DFT results

Q: What does r²SCAN give for I4/mmm Pt2Si(112) under a thin melt-quenched Al2O3 layer (layer of 51 atoms per nm², mean of 2 samples, 137 Å² surface cell) (remark: a learned potential made the layer)?
A: The average Pt–Al bond length between deposited atoms and the substrate is 2.54 Å, the average Pt–O bond length between deposited atoms and the substrate is 2.34 Å and the average Si–O bond length between deposited atoms and the substrate is 1.69 Å.